When Mg3SeS2 [Immm] is calculated with r2SCAN shifted to the HSE06 gap, the refractive index at long wavelengths is 2.30, the electronic permittivity is 5.27, the refractive index at 589 nm is 2.38, the birefringence at long wavelengths is 0.001, the birefringence at 589 nm is 0.002 and the Abbe number is 22.